Task: estimate the one-shot HSE06 on r²SCAN+rVV10 orbitals and geometries result for a slab model of the monoclinic ZrO$_2$ (001) surface (P21/c, free-standing, 6 cation layers) (2×1 surface cell, unpassivated surfaces, 1 La_Zr and 1 F_O co-doping per 54 Å² supercell, dopants in the next-to-outermost cation layer) (remark: not checked against measurements).
Answer: La solution energy with hexagonal La$_2$O$_3$ and HF as sources and monoclinic ZrO$_2$ and H$_2$O as sinks -1.051 eV per La

Task: estimate the r²SCAN+rVV10 result for a slab model of the orthorhombic Pca21 HfO$_2$ (100) surface (free-standing, 6 cation layers) (1×2 surface cell, polar axis c, bare, 1 La and 1 F replacing Hf and O respectively per 51 Å² cell, dopants in the outermost cation layer) (remark: not checked against measurements; the doped film is only metastable).
Answer: La solution energy with hexagonal La$_2$O$_3$ and HF as sources and monoclinic HfO$_2$ and H$_2$O as sinks -2.730 eV per La and doping-induced change in the vacuum level difference (dopant-side surface minus opposite surface) -1.02 eV

Task: estimate the LDA on r²SCAN+rVV10 geometries result for a free-standing (111) film of 6 cation layers cut from polar orthorhombic (Pca21) Hf0.5Zr0.5O2 (polar axis c, Hf and Zr in alternate planes, with 1 × (OH⁻ added on the positive face and H⁺ added on the negative face), doped with 1 La for Hf and 1 interstitial H per 45 Å² cell, dopants in the middle layers) (remark: not checked against measurements).
Answer: solution energy relative to hexagonal La$_2$O$_3$, H$_2$O and monoclinic HfO$_2$ 0.060 eV per La